clean Rh(111) surface, surface Rh atom (bonded to 9 Rh, and to Hf of the adsorbate; level with the adsorbate-free surface's top heavy atom) beside the adsorbed product of the step Hf(NMe2)4 → Hf(NMe2)3* + NMe2*, adsorption density 1.01 nm⁻² by r2SCAN on r2SCAN+rVV10 geometries (remark: the product may have lower forms) → net Bader charge of the rhodium atom in the ground state -0.37 e, Bader charge of Rh with the core hole (hole charge included) -0.43 e